First-principles data

Within rev-vdW-DF2, CF* → C* + F* on N-precovered Ru(0001) (5.9 N atoms/nm²) (1.02 nm² cell) is found to have a dTS(C-F), breaking bond of 1.94 Å, a magnitude of the imaginary frequency at the transition state in the rigid-slab approximation of 203 1/cm, a total net Bader charge of the adsorbed species in the TS geometry of -0.82 e and a zero-point energy correction to the forward activation energy of -0.04 eV.